Simulation summary

1. YSc22MoSe24S24 (P1): r²SCAN elastic shear modulus 30 GPa, E 76 GPa
2. Cs10Si4Te3 (R3m): r²SCAN elastic shear modulus 4 GPa, E 11 GPa
3. CaY3Al8 (R3m): r²SCAN elastic shear modulus 60 GPa, E 144 GPa
4. CoNiGe2 (Pmn2_1): r²SCAN elastic shear modulus 79 GPa, E 202 GPa